Crystal, Space group, System, Method, Result
NbCoB2, "Pnma, #62", -, PBEsol, magnetization M 0.00 μ_B/atom
Fe2IrGa, "F-43m, #216", (110)-oriented surface, RPBE, energy of nitrogen adsorption with the revised Perdew–Burke–Ernzerhof (RPBE) functional -0.26 eV